With r2SCAN meta-GGA, we obtain for the cobalt(II) oxide(10-10) surface (space group #186) (4.7 Å film) (remark: not the ground state) a net spin moment of 1.3 Bohr magnetons per atom.

Calculations on Bi2NdO4I (space group #123) with DFT (PBEsol) yield a net spin moment of 0.4 Bohr magnetons per atom.

With r2SCAN meta-GGA, we obtain for Ga2NiCoIr2Hf2 (space group #115) a net spin moment of 0.2 Bohr magnetons per atom.

Calculations on the CuPtCo(100) surface (space group #107) (4.0 Å film) with DFT-LDA yield a net spin moment of 0.7 Bohr magnetons per atom.